r2SCAN+rVV10//rev-vdW-DF2 predicts that CH3 adsorbed on Ru(10-15) precovered with 1.2 chd per nm² (1.69 nm² cell, chd: 1,3-cyclohexadiene) (remark: the same calculation in rev-vdW-DF2 missed its lab check on clean surfaces; the clean surface's cell may differ in width) has an adsorption energy difference from the bare surface (positive if weaker) of 0.19 eV.